DFT results

Hf1 O8 Ti2 Zr1 [C2, #5] by MACE-MPA-0 (machine-learned potential) → energy of mixing from HfTiO4 and ZrTiO4 in the C2 structure 1.755 meV/atom